{"formula": "silver(I) iodate", "sg": "Pca2_1", "xc": "HSE06+D3", "calculated band-gap energy [eV]": 3.97, "lab value": "band gap 3.4 eV (approximate value)"}